Simulation summary

compound; space group; case; theory; result
Sr₂Fe₃RuSi₄; P1; double counting: fixed, bands: r2scan, kelvin: 600; r2SCAN+DMFT at 600 K with a fixed double counting, paramagnetic; "PM-state E_gap (DMFT) 0.0 eV; maximum persistent local moment μ_loc (one Cartesian component, paramagnetic DMFT) 0.97 Bohr magnetons; max. local √⟨m_z²⟩ (DMFT) 1.95 Bohr magnetons"
Hf₂MoC₃; P-3m1; -; r2SCAN+DMFT at 600 K with a fixed double counting, paramagnetic; "PM-state E_gap (DMFT) 0.0 eV; DMFT mass renormalization 1.07; DMFT Sommerfeld coefficient C_el/T per formula unit 3.3 mJ/(mol K²); max. local √⟨m_z²⟩ (DMFT) 1.74 Bohr magnetons; maximum persistent local moment μ_loc (one Cartesian component, paramagnetic DMFT) 0.07 Bohr magnetons"
Hf₄VO₈; Pmmn; double counting: following, bands: pbesol, kelvin: 600; PBEsol+DMFT at 600 K, paramagnetic; "PM-state E_gap (DMFT) 0.0 eV; DMFT mass renormalization 1.95; DMFT Sommerfeld coefficient C_el/T per formula unit 16.0 mJ/(mol K²); maximum persistent local moment μ_loc (one Cartesian component, paramagnetic DMFT) 0.96 Bohr magnetons; max. local √⟨m_z²⟩ (DMFT) 2.17 Bohr magnetons"
Cr₃Mn₃C; Fd-3m; double counting: fixed, bands: pbesol, kelvin: 600; PBEsol+DMFT at 600 K with a fixed double counting, paramagnetic; "PM-state E_gap (DMFT) 0.0 eV; DMFT mass renormalization 2.41; DMFT Sommerfeld coefficient C_el/T per formula unit 39.8 mJ/(mol K²); maximum persistent local moment μ_loc (one Cartesian component, paramagnetic DMFT) 1.53 Bohr magnetons; max. local √⟨m_z²⟩ (DMFT) 2.59 Bohr magnetons"